Simulation summary

the gas-phase dissociative ionization e⁻ + SiCpCl3 → SiCpCl2 + Cl⁺ + 2 e⁻ by B2GP-PLYP-D3(BJ)//ωB97X-D3(BJ) (remark: not checked against measurements) => thermochemical threshold energy at 0 K 17.59 eV
wurtzite AlN with Lu on 33.3% of the cation sites, (0001) film at +3% biaxial strain, one quasi-random Al32Lu16N48 cell, single domain by r²SCAN+rVV10 (remark: not checked against measurements) => elastic constant C11 257 GPa, elastic constant C12 119 GPa, elastic constant C13 120 GPa, elastic constant C33 184 GPa, elastic constant C44 108 GPa